Computed values

crystal; case; functional; remark; optical effective mass along c (undoped host with as many holes in rigid bands) [m_e]; optical effective mass perpendicular to c (undoped host with as many holes in rigid bands) [m_e]
Ta-doped 2H-MoSe₂ (P63/mmc) with 2% of Mo sites substituted (3.2×10²⁰ cm⁻³); bulk layered structure, periodically repeated neutral impurities, r2SCAN+rVV10 lattice of the pure host, spin-orbit coupling not included; TASK on r2SCAN+rVV10 geometries; the same calculation in HSE06 missed its lab check; 1.13; 0.826